The (11-20) surface of 2H-CuInO2 (P63/mmc) (5.0 Å film) was studied in DFT (PBE), where its ionization potential equals 4.66 eV.
Within revPBE, the (100) surface plane of WTiO4 (Imm2) (film thickness 4.0 Å) is found to have an ionization potential of 4.11 eV.
Within r2SCAN meta-GGA, the (110) surface plane of diamond-cubic Sn (4.7 Å thick hydrogen-passivated film) is found to have an ionization potential of 5.03 eV.
Within HSE06 hybrid DFT, an atomically thin sheet of Sb2SeTe2 (R3m) (1 layer thick) (remark: doubtful) is found to have an ionization potential of 5.64 eV.
The (11-20) surface plane of ordered AlP0.5As0.5 (R3m) (film thickness 7.9 Å) was studied in DFT (PBE), where its ionization potential equals 5.55 eV.
The (11-20) surface plane of ordered In0.5Ga0.5N (P3m1) (film thickness 5.0 Å) was studied in HSE06@PBE, where its ionization potential equals 6.12 eV.
Within DFT (PBE), a neutral Te vacancy defect (3-fold site) in a sheet of ordered Bi2Te1.5Se1.5 (supercell size: 20 atoms) (remark: doubtful) is found to have an ionization potential of 5.04 eV.
The (100) surface plane of In3GaTe2Se2 (C2) (film thickness 8.2 Å) was studied in r2SCAN meta-GGA (remark: doubtful: the cells may differ in a second way, such as a distortion that only some of them made, so their differences needn't come from the stated change), where its ionization potential equals 5.18 eV.
The (11-20) surface plane of Ge2SiC (P3m1) (film thickness 8.7 Å) was studied in DFT (PBE), where its ionization potential equals 4.59 eV.
A sheet of In5GaTe6 was studied in DFT (PBE), where its ionization potential equals 5.39 eV.
Within HSE06 hybrid DFT, the (100) surface plane of ordered Ge0.5Si0.5O2 (P-421m) (film thickness 8.7 Å) is found to have an ionization potential of 9.73 eV.
Within r2SCAN meta-GGA, the (001) surface plane of CsGaS2-mC16 (film thickness 16.6 Å) is found to have an ionization potential of 5.48 eV.
Within DFT (PBE), Ge-site Fe in a sheet of MgGeBr6 (substitution level 1/4) is found to have an ionization potential of 6.43 eV.
Within DFT (PBE), the (010) surface plane of Sn3GeSi2 (Imm2) (4.3 Å thick hydrogen-passivated film) is found to have an ionization potential of 4.50 eV.
Within HSE06+D3(BJ), the (010) surface of LiAsSe2 (Cc) (13.5 Å film) is found to have an ionization potential of 5.53 eV.
The (100) surface plane of gamma-TaNO (film thickness 12.4 Å) was studied in DFT (PBEsol), where its ionization potential equals 6.92 eV.
The (010) surface of GeSnO4 (Cmmm) (6.6 Å film) was studied in r2SCAN meta-GGA, where its ionization potential equals 8.03 eV.
The (11-20) surface plane of ordered ZnSe0.5Te0.5 (P3m1) (film thickness 6.2 Å) was studied in HSE06@PBE, where its ionization potential equals 6.15 eV.
An atomically thin sheet of ordered Sn0.5Ge0.5S (Pmc21) (1 layer thick) was studied in DFT-LDA (remark: doubtful), where its ionization potential equals 4.78 eV.
The (100) surface plane of Ag2GeS3 (Cmc21) (film thickness 5.8 Å) was studied in PBEsol+D3(BJ), where its ionization potential equals 5.70 eV.
Within BLYP+D3, the (11-20) surface plane of CaZnO2 (R-3m) (film thickness 8.0 Å) is found to have an ionization potential of 3.28 eV.
Within DFT-LDA, the (11-20) surface plane of In2CS (R3m) (film thickness 5.7 Å) is found to have an ionization potential of 4.96 eV.
Within r2SCAN meta-GGA, the (110) surface plane of InGa2P3 (Cmc21) (film thickness 3.9 Å) is found to have an ionization potential of 5.91 eV.
Within r2SCAN meta-GGA, the (11-20) surface plane of InGaPSb (P3m1) (film thickness 6.4 Å) is found to have an ionization potential of 5.10 eV.
An atomically thin sheet of SnBiSbTe4 (R3m) (2 layers thick) was studied in rev-vdW-DF2 (remark: doubtful), where its ionization potential equals 5.03 eV.
Within vdW-DF, the (010) surface plane of InGa2P2As (Cm) (film thickness 8.0 Å) is found to have an ionization potential of 5.25 eV.
The (001) surface plane of HfSnO4 (P2/c) (film thickness 7.9 Å) was studied in HSE06@PBE, where its ionization potential equals 7.28 eV.
Within r2SCAN meta-GGA, an atomically thin sheet of Sn3SiS4Se4 (remark: doubtful) is found to have an ionization potential of 6.54 eV.
Within DFT (PBEsol), the (001) surface of rock-salt CaTe (Fm-3m) (12.6 Å film) is found to have an ionization potential of 4.70 eV.
Within DFT (PBE), a sheet of 2H-WTe2 (P63/mmc) (3 layers) is found to have an ionization potential of 4.55 eV.
The (11-20) surface plane of GaAlNAs (P3m1) (film thickness 10.8 Å) was studied in r2SCAN meta-GGA, where its ionization potential equals 4.84 eV.
The (11-20) surface plane of KCaCO3F (P-6m2) (film thickness 5.2 Å) was studied in DFT-LDA, where its ionization potential equals 5.71 eV.